DFT results

Within DFT-r2SCAN, NbO(PO4) [P4/n] is found to have a magnetic moment of 0.0 μB/atom.

Within r2SCAN+rVV10, Zn2(NO3)Cl3 [C2] is found to have a bulk elastic modulus of 13 GPa.

LiBaLuO3 [Cmcm] (temperature: 400, grain: 100) was studied in Boltzmann equation in PET-MAD, on a structure that the potential relaxed and DFT didn't, where its MLIP-BTE ⟨κ_lat⟩ at 400 K equals 3.36 W/m·K, its lattice contribution to the thermal conductivity at 400 K, maximum over all directions (Boltzmann transport, machine-learnt potential) equals 4.65 W/m·K, its lowest directional lattice thermal conductivity at 400 K from the Boltzmann transport equation with a machine-learning interatomic potential equals 1.98 W/m·K, its lattice thermal conductivity anisotropy ratio κ_max/κ_min at 400 K (BTE, machine-learned potential) equals 2.35, its Tr(κ_L)/3 of the isotope-pure crystal at 400 K from the phonon Boltzmann equation with an ML interatomic potential equals 3.39 W/m·K and its mean frequency-normalised phonon linewidth at 400 K from MLIP-based Boltzmann transport equals 3.8 %.

Within Boltzmann equation in PET-MAD, on a structure that the potential relaxed and DFT didn't, NaZn2InTe4 [Pmn21] (temperature: 300) is found to have a relative coherence contribution to the lattice thermal conductivity at room temperature (BTE, machine-learned potential) of 5 %, a MLIP-BTE ratio of four-phonon to total scattering for heat-conducting modes at room temperature of 17 % and a MFP below which phonons contribute 50% of κ_lat at room temperature (ML potential, BTE) of 31.8 nm.

Within DFT-r2SCAN, 2H-LiNbSe2 [P63/mmc] is found to have a static dielectric constant κ of 16.

Within DFT-PBEsol, Sc2Cd6SnC [R3m] is found to have a magnetic moment of 0.0 μB/atom.

KHgSbSe3 [P213] was studied in r2SCAN+rVV10, where its magnetic moment equals 0.0 μB/atom.

CaNiZnSi [Cmcm] was studied in DFT-PBEsol, where its cell volume per atom equals 17 Å3/atom.

Within DFT-r2SCAN, KCO [I4/mmm] is found to have a cell volume per atom of 16 Å3/atom.

Within DFT-HSE06, Cs2RbBiF6 [Fm-3m] is found to have a computed smallest direct gap of 6.29 eV.

ε-NiIn [P6/mmm] was studied in DFT-PBEsol, where its ρ_el-ph (T = 300 K, lowest-resistivity direction) equals 3.46 micro-ohm cm, its electrical resistivity anisotropy ratio (max/min) equals 6.87, its ρ_ph(77 K) from Ziman's resistivity formula equals 1.32 micro-ohm cm, its phonon-limited TCR at room temperature equals 0.36 % per K, its electron momentum relaxation time at room temperature (Drude model) equals 23.4 fs and its PBEsol plasma energy equals 5.10 eV.

LaNb2Si2C [P4/mmm] was studied in r2SCAN+rVV10, where its E_form equals -0.7 eV atom⁻¹.

Within DFT-HSE06, BiCdO2Br [Cmcm] is found to have an optical dielectric constant of 4.75, a lowest optical phonon frequency at Γ of -47 cm^-1 and a maximum zone-center phonon frequency with LO-TO splitting of 597 cm^-1.

BeB2N2 [P3m1] was studied in DFT-r2SCAN, where its computed E_g equals 1.4 eV.

AlAsO3 [R-3] was studied in r2SCAN+rVV10, where its computed E_g equals 4.2 eV.

Within DFT-PBEsol, Mg2Ti3C2O3 [R-3m] is found to have a cell volume per atom of 10 Å3/atom.

Within AMSET (r2SCAN's bands fitted to HSE06's, with spin-orbit coupling), YHTe [P-6m2] (temperature: 300, bands: hse06, carriers: holes, doping: 19) is found to have a hole mobility at room temperature (AMSET) of 379 cm² V⁻¹ s⁻¹, a second-best-axis μ_p at room temperature computed with AMSET of 525 cm² V⁻¹ s⁻¹, a POP share of the total hole scattering rate at room temperature (pure crystal) of 99 %, an inverse hole lifetime due to polar phonons in the impurity-free crystal at room temperature of 20.3 per ps, an AMSET-calculated mobility at room temperature for a hole concentration of 10¹⁹ cm⁻³ of 273 cm² V⁻¹ s⁻¹ and a hole conductivity σ_p from AMSET (10¹⁹ holes/cm³, 300 K) of 438 S/cm.

Within DFT (LDA), CuRhO2 [R-3m] is found to have a crystallographic density D_x of 7.37 g/cm³.

As measured, TlF (Pbcm) has a density of 8.23 g/cm³ (277 K). TlF [I41/amd] was studied in rev-vdW-DF2, where its crystallographic density D_x equals 8.02 g/cm³ and its signed distance to the hull of all other phases (positive above) equals 11 meV per atom.

Within r2SCAN+rVV10, BeSO4 [P-43n] (remark: without LO-TO splitting) is found to have a highest optical phonon frequency at Γ of 1264 cm^-1.

CdSnAs2 [R-3m] was studied in r2SCAN+rVV10, where its magnetic moment equals 0.0 μB/atom.

hexagonal perovskite BaNiO3 was studied in r2SCAN+U+rVV10, where its E_form equals -1.9 eV atom⁻¹.

Nb12SnGe3 [Fm-3] was studied in DFT-r2SCAN, where its modulus of rigidity (G) equals 57 GPa and its Young's modulus equals 154 GPa.

Within r2SCAN+rVV10, CsRbH2Br4 [C2/m] is found to have a magnetic moment of 0.0 μB/atom.

Within the Bethe-Salpeter equation (on r2SCAN's bands), scheelite LuVO4 is found to have a total oscillator strength f_tot of the first bright exciton of 0.41 per nm³, an exciton singlet–triplet splitting of 144.3 meV, a first bright exciton's oscillator strength in its most strongly absorbed polarisation of 1.2 per nm³, a BSE binding energy of the lowest singlet exciton of 0.991 eV and an E(first bright exciton) − E(S_1) of 399 meV.

Within r2SCAN+rVV10, SmSCl [Pmmn] (remark: without LO-TO splitting) is found to have a highest optical phonon frequency at Γ of 305 cm^-1.

Sr2NBr [R-3m] was studied in r2SCAN with independent particles and HSE06's gap, at 589 nm, where its birefringence at 589 nm (if below the direct band gap) equals 0.024 and its n at 589 nm (for ħω < direct E_g) equals 2.21.

Y2PdPt [Fm-3m] was studied in DFT-r2SCAN, where its solar absorption efficiency of a flat surface equals 39 %, its localized surface plasmon resonance quality factor −ε_1/ε_2 at 633 nm equals 0.46, its reflectance at 633 nm equals 51 % and its luminous transmittance in daylight (10 nm film) equals 46 %.

Within r2SCAN+rVV10, from the Fermi surface, Lu2Mg2Ir [I4/mmm] is found to have a mean plasma energy ħω_p of 4.35 eV.

Within DFT-PBE, BaRh3Be2 [P6/mmm] is found to have a crystallographic density D_x of 8.24 g/cm³, a signed distance to the hull of all other phases (positive above) of 81 meV per atom, a cohesive energy of the solid of 4.78 eV atom⁻¹ and a density of states at the Fermi level of 0.44 per eV per atom.

Within PBEsol, from the optical spectrum, Sr3PdGa5 [P-62m] (wavelength: 633, thickness: 10) is found to have a Drude plasma energy ħω_p of 4.66 eV.

Within r2SCAN+rVV10, CsScBrCl2 [Cmcm] is found to have a crystallographic density D_x of 3.74 g/cm³, a signed distance to the hull of all other phases (positive above) of 4 meV per atom, a cohesive energy of the solid of 4.05 eV atom⁻¹ and a density of states at the Fermi level of 0.34 per eV per atom.